* the first transition state in the aqueous oxidation of the Ge-Si bond of GeH(OH)2-SiH3 (a cluster model of SiGe) by ClO⁻, 3 further explicit waters, etchant at 1 mol/L, multistep oxidation; at this point: Si-O forms: ωB97M-V/SMD//B3LYP-D4 Ge-Si WBO (bond to leaving group) 0.90, partial charge on the central Ge from IAO population analysis 0.98 e, net atomic charge of the leaving Si from IAO population analysis 0.45 e